Simulation summary

rev-vdW-DF2 predicts that the band of the rock of CH2 bonded to C and N (mixed with the rock of CH3 bonded to C; the lower in wavenumber of 2 such; 2 modes per cell) at the reacting site before the step O-H* + (O)2Hf(NEtMe)2* → (O)3Hf(NEtMe)* + HNEtMe (earlier: Hf(NEtMe)4 binds at O-H and loses NEtMe as HNEtMe, then the grafted group loses NEtMe as HNEtMe to another O-H) on amorphous SiO2 with 4.1 OH per nm² (1.5 nm² cell) (remark: not checked against measurements; one small patch, and a learned potential made the glass) has an IR intensity per cell from the dynamic dipole normal to the surface of 0.2 km/mol.